Within PET-OMat-S (machine-learned potential), α-quartz SiO2 [P3221] (+0.8% biaxial strain in the (0001) plane) is found to have a strain energy of 0.481 meV per atom and an avg. in-plane stress (+ = tension) of 0.716 GPa.
wurtzite AlSb [P63mc] (-1% biaxial strain in the (11-20) plane) was studied in r2SCAN+D4, where its strain energy equals 2.225 meV per atom and its avg. in-plane stress (+ = tension) equals -1.204 GPa.